Calculated properties

compound, system, theory, remark, result
α-cristobalite SiO2(101) with 4.9 single silanols per nm², "band of the Si-O stretch of O bonded to Si and Zr (one mode per cell) at the reacting site after the step O-SiMe3* + ZrCp(NMe2)3 → O-Zr(C5H5)(NMe2)2* + SiMe3(NMe2) (earlier: SiMe3(NMe2) binds at O-H and loses NMe2 as HNMe2), 1.6 nm² cell", rev-vdW-DF2, not checked against measurements; the product may have lower forms, out-of-plane IR intensity per cell 290 km/mol
β-Si3N4(0001) with 6.0 NH2 and 6.0 NH per nm², "band of the rock of NH2 bonded to Si (3 modes per cell) at the reacting site before the step N-H* + Si(nPr)(OMe)3 → N-Si(nPr)(OMe)2* + MeOH, 1.5 nm² cell", PBEsol, "not checked against measurements; rough, from few k-points", in-plane IR intensity per cell (x + y) 370 km/mol
dimerized Si(100)-(2×1) slab with one Si–OH and one Si–H bond per dimer (all Si–OH on the same side of the row), "band of the Si-O stretch of OH bonded to Si (2 modes per cell) at the reacting site before the step O-H* + MoO2Cl2 → O-MoO2Cl* + HCl, cell area 1.2 nm²", PBEsol, "not checked against measurements; rough, from few k-points", in-plane IR intensity per cell (x + y) 170 km/mol
aminated monoclinic HfO₂(001) with 3.8 bridging NH₂ and 3.8 bridging OH per square nanometre, "band of the scissor of NH2 bonded to two Hf (one mode per cell) at the reacting site before the step N-H* + SiMe3(NMe2) → N-SiMe3* + HNMe2, cell area 1.1 nm²", PBEsol, "not checked against measurements; rough, from few k-points", in-plane IR intensity per cell (x + y) 3.6 km/mol
"hydroxylated α-Al2O3(0001), with 15.3 bridging OH per nm²", "band of the C-O stretch of CO bonded to Ru (the higher in wavenumber of 2 such; one mode per cell) at the reacting site after the step Ru(dmbd)(CO)3 → Ru(dmbd)(CO)2* + CO (dmbd = 2,3-dimethylbutadiene), 1.4 nm² cell", r²SCAN+rVV10, not checked against measurements; the product may have lower forms, out-of-plane IR intensity per cell 3.0 km/mol